First-principles data

With RPBE on rescaled r2SCAN geometries, we obtain for H bound to the Co vacancy in CoSi2 (Fm-3m) (remark: not checked against measurements) a log10 of the vacancy concentration per host atom required to trap 50% of the H at 100 °C of -6.1, a log10 of the vacancy concentration per host atom required to trap 50% of the H at 400 °C of -3.7 and a log10 of the vacancy concentration per host atom required to trap 50% of the H at 800 °C of -2.6.

Calculations on H bound to the Ta vacancy in Ta4N5 (I4/m) with RPBE on rescaled r2SCAN geometries (remark: not checked against measurements) yield a log10 of the vacancy concentration per host atom required to trap 50% of the H at 100 °C of -15.6, a log10 of the vacancy concentration per host atom required to trap 50% of the H at 400 °C of -8.9 and a log10 of the vacancy concentration per host atom required to trap 50% of the H at 800 °C of -5.8.